PBEsol gives Ge2SiSn (space group I-42d, no. 122) a shear modulus of 43 GPa and a Young's modulus of 107 GPa.